First-principles data

Within DFT-r2SCAN, substitutional Te on the Mg site in geikielite (magnesium titanate) (R-3, rhombohedral) (1 in 8) is found to have a ΔE_sub of 8.97 eV.
Within DFT (LDA), Te substituting for As (next to 1 Ga and 3 In) in In6GaAs3Sb4 (P1) (1 in 6) (remark: doubtful: it includes the strain energy of another functional's geometry) is found to have a ΔE_sub of 0.11 eV.
Substitutional S on the Se site (site 2 of 2) in BiSc4AsSe2 (P2/m, monoclinic) (1 in 8) was studied in MS-B86bl (remark: doubtful: it includes the strain energy of another functional's geometry), where its ΔE_sub equals -0.49 eV.
Substitutional La on the Ti site in B2 RuTi (Pm-3m, cubic) (1 in 16) was studied in DFT-r2SCAN (remark: doubtful: it includes the strain energy of another functional's geometry), where its ΔE_sub equals 3.79 eV.